Calculated properties

TaCl$_4$ adsorbed on the Al-terminated Al$_3$Ta(110) surface pre-covered by 4.3 I nm⁻², A = 1.4 nm² | r2SCAN+rVV10//rev-vdW-DF2 (remark: the same calculation in rev-vdW-DF2 missed its lab check on clean surfaces; the layer rearranges into a higher form than its reference, and a lower one may exist; an adsorbed state may be short-lived) | adsorption energy E$_{ads}$ (negative = bound) -1.64 eV
HBr on OH/H-terminated GaN(10-10), one OH per top Ga and one H per top N, not dissociated, surface concentration 1.01E14 cm-2 | ωB97M-V//r2SCAN+rVV10 (remark: not checked against measurements; at best metastable, as a reacted form is lower in r2SCAN+rVV10) | adsorption energy (negative if bound) -0.32 eV